r2SCAN gives tetragonal Ca2GaZn (space group P4/mmm) a 450 nm reflectance of 56 %, a 550 nm reflectance of 54 %, a 633 nm reflectance of 62 % and a 650 nm reflectance of 62 %.

r2SCAN shifted to the HSE06 gap gives orthorhombic F5RbSbTl (space group Cmcm) an index of refraction along a at a wavelength of 589 nm of 1.73, a refractive index at 589 nm for light polarized along b of 1.69 and a c-axis refractive index at 589 nm of 1.72.